DFT results

With HSE06+BSE, we obtain for CaPb3F8 (Pm-3m) a lowest direct exciton binding energy of 0.991 eV, a lowest dipole-allowed exciton energy of 4.794 eV and a refractive index at 589 nm including excitonic effects of 1.945.
With HSE06+BSE, we obtain for gallium niobate (GaNbO4) (F-43m) (+1.5% uniaxial strain along [110], other dimensions held) a lowest direct exciton binding energy of 2.579 eV, a lowest dipole-allowed exciton energy of 4.221 eV and a refractive index at 589 nm including excitonic effects of 1.680.